monoclinic Co2 Fe4 Ti7 (#12) | PBEsol | theoretical band gap 0.00 eV
LiHfRhSn (F-43m) | HSE06 | theoretical band gap 1.81 eV
rhombohedral antimony telluride, shear strain of +2.4% between the [11-20] and [1-100] directions | evGW0@r²SCAN | theoretical band gap 0.28 eV [experiment: unstrained Sb2Te3 (rhombohedral, R-3m): band gap = 0.3 eV]
rhombohedral Cu4 W1 (#166) | PBEsol | theoretical band gap 0.00 eV
orthorhombic Au1 Ta4 (#69), +1.6% biaxial strain parallel to (001) | PBEsol | theoretical band gap 0.00 eV
tetragonal Au1 F1 Se1 Sr1 (#129) | PBEsol | theoretical band gap 0.25 eV
cubic Ru3 V1 (#221) | HISS | theoretical band gap 0.00 eV
rhombohedral Mg1 Pb3 Sn1 Te5 (#160) | HSE06 | theoretical band gap 0.77 eV